Q: What does optB88-vdW give for a tetragonal Ni₂PtCo(110) slab in P4mm (thickness t = 7.4 Å)?
A: The vacuum work function is 5.07 eV.

Q: What does r2SCAN-L give for Nᵢ⁰ in monoclinic Zr₃Hf₂C₂N₃ in Cm (30-atom supercell, referenced to the pure elements) (remark: doubtful: it includes the strain energy of another functional's geometry)?
A: The E_f is 2.15 eV.

Q: What does DFT (LDA) give for A15 Nb₃Si in Pm3̄n?
A: The density of states within about 0.4 eV of the Fermi energy is 1.114 states/eV per atom.

Q: What does r2SCAN+D3(BJ) give for HfTaTi2Se8 in C2/m?
A: The average layer-to-layer distance is 6.133 angstrom.

Q: What does MS1 give for Fe_Ir in D019 Ir₃W in P6₃/mmc (site fraction 1/18)?
A: The density of states within about 0.4 eV of the Fermi energy is 0.524 states/eV per atom, the DOS spin polarization near E_F is 5.29 %, the total spin moment m_s of the cell is 1.478 Bohr magnetons and the maximum atom-resolved spin moment is 2.050 Bohr magnetons.

Task: estimate the rSCAN result for an ultrathin sheet of monoclinic ordered WS₁.₅Se₀.₅ in P2₁/m (2 monolayers).
Answer: E_vac − E_VBM 5.12 eV

Q: What does DFT-r2SCAN give for As_Sb⁰ in rhombohedral ordered In₀.₂₅Al₀.₇₅As₀.₇₅Sb₀.₂₅ in R3m (32-atom supercell, referenced to the pure elements)?
A: The E_f is -0.82 eV.

Task: estimate the DFT-PBEsol result for Lu_W in tetragonal WO₃ in P4/nmm (site fraction 1/8) (remark: doubtful: the moment doesn't fit the electron count, so bands are partly filled on this k-mesh).
Answer: total spin moment m_s of the cell 1.96 Bohr magnetons and maximum atom-resolved spin moment 0.810 Bohr magnetons

Q: What does DFT-PBEsol give for V_W⁰ in orthorhombic WTi₃ in Cmcm (32-atom simulation cell, W-rich chemical potentials)?
A: The E_f is 1.47 eV.

Task: estimate the HSE03 result for a tetragonal IrSc₂Mg(110) slab in P4/mmm (thickness t = 17.6 Å).
Answer: calculated E_gap 0.00 eV

Task: estimate the PET-MAD-S 1.6 (machine-learned potential) result for cubic ordered Ba₀.₅Ca₀.₅Au in Fm3̄m.
Answer: speed of sound (longitudinal, polycrystalline) 2.724 km s⁻¹, shear sound speed (polycrystalline) 1.355 km s⁻¹ and Θ_D (elastic) 149.0 K

Task: estimate the DFT-HSE06 result for the (100) surface of Zr5NbC5 in C2/m (4.9 Å film).
Answer: vacuum work function 3.42 eV

Q: What does PBEsol+DMFT give for a film with its surfaces parallel to the (101) planes of Ni₄Co₂Zr (approximately 11 Å thick, indexed in the unit cell of the ordered structure)?
A: The calculated E_gap is 0.00 eV.

Q: What does MACE-MPA-0 (machine-learned potential) give for monoclinic AlAg₂Mn₂S₆ in C2/m?
A: The atomic volume is 21.0 Å³/atom.

Task: estimate the DFT-PBEsol result for a film with its surfaces parallel to the (110) planes of Au₂ScMg (~9 Å thick, outermost Au replaced by Ag).
Answer: vacuum work function 3.82 eV

Measurements on undoped ZnTiO3 (R-3) find a band gap of 3.1 eV.
Q: What does DFT-r2SCAN give for Zr substituting for Zn in LiNbO3-type ZnTiO3 in R3c (1 in 8) (remark: doubtful: two programs disagree under PBEsol)?
A: The calculated widest gap in the density of states around E_F is 2.961 eV.

Task: estimate the rev-vdW-DF2 result for hexagonal ordered CaCuP₀.₅As₀.₅ in P6̄m2.
Answer: density of states within about 0.4 eV of the Fermi energy 0.216 states/eV per atom

Q: What does r2SCAN+D3(BJ)-ATM give for the (110) surface of Ti4Ru5Sn in P4/mmm (8.7 Å film)?
A: The density of states within about 0.2 eV of the Fermi energy is 0.598 states/eV per atom.

Task: estimate the DFT-HSE06 result for a monoclinic Ag₂Ca₃Ge₄(010) slab in C2/m (thickness t = 8.7 Å).
Answer: calculated E_gap 0.00 eV

Task: estimate the GAM result for an orthorhombic SnPb₄Se₅(100) slab in Immm (thickness t = 8.6 Å) (remark: doubtful: it includes the strain energy of another functional's geometry).
Answer: surface energy 0.12 J/m²

Q: What does DFT-HSE06 give for the (11-20) surface of NaBeP in P63/mmc (3.7 Å film)?
A: The E_vac − E_VBM is 4.33 eV.

Q: What does G0W0+BSE give for the (100) surface of Ca2AsH in P4/nmm (4.4 Å film)?
A: The electron–hole binding energy of the lowest direct excitonic state is 1.220 eV and the energy of the first bright exciton is 2.913 eV.

Task: estimate the DFT-HSE06 result for Mgᵢ⁰ in monoclinic Cd₄Mg₂S₅Se in Cm (supercell size: 36 atoms).
Answer: calculated energy of the lowest unoccupied state relative to the highest occupied state 0.414 eV and maximum atom-resolved spin moment 0.000 Bohr magnetons

Task: estimate the SCAN+rVV10 result for V_Te⁰ (site 1 of 6) in monoclinic ordered W₀.₂₅Mo₀.₇₅S₀.₅Te₁.₅ in Cm (24-atom supercell, referenced to the pure elements) (remark: doubtful: it includes the strain energy of another functional's geometry).
Answer: E_f 2.51 eV

Q: What does DFT-HSE06 give for I_Cl (site 1 of 2) in tetragonal NiCs₂BrCl₅ in I4mm (doped with 5% iodine)?
A: The calculated widest gap in the density of states around E_F is 1.180 eV and the calculated energy of the lowest unoccupied state relative to the highest occupied state is 1.180 eV.

Q: What does DFT (LDA) give for monoclinic SnPb₄S₄Se in Cm (remark: doubtful: it includes the strain energy of another functional's geometry)?
A: The ΔE_f is -0.64 eV atom⁻¹.

Q: What does DFT-HSE06 give for a rhombohedral AlPd₄YMg₂(112̄0) slab in R3̄m (thickness t = 11.3 Å) (remark: doubtful: it includes the strain energy of another functional's geometry)?
A: The surface energy is 1.12 J/m².

Task: estimate the vdW-DF2 result for the (110) surface of Ba2CaRuO6 in Fm-3m (5.9 Å film) (remark: not the ground state).
Answer: E_vac − E_VBM 3.83 eV

Task: estimate the PET-OMat-S (machine-learned potential) result for MnCo4Ni4 in I4/mmm (remark: without LO-TO splitting).
Answer: top zone-centre optical mode 260 1/cm

Q: What does MS0 give for a film with its surfaces parallel to the (110) planes of Bi₂InY (~9 Å thick, outermost Y replaced by Sc) (remark: doubtful)?
A: The density of states within about 0.2 eV of the Fermi energy is 0.534 states/eV per atom.

Q: What does BLYP give for monoclinic ordered Zn₀.₆₂₅Cd₀.₃₇₅S in Cm?
A: The electron effective mass m* is 0.16 m0.

Task: estimate the r2SCAN+SOC result for a neutral Ba vacancy (next to 2 Cu, 2 Ge and 8 Si) in Ba2CuGeSi2 in Fmmm (24-atom cell).
Answer: density of states within about 0.4 eV of the Fermi energy 0.389 states/eV per atom